At the r²SCAN level, Nb₂Ru₃Co in R3̄m shows a density of states within about 0.2 eV of the Fermi energy of 1.181 states/eV per atom.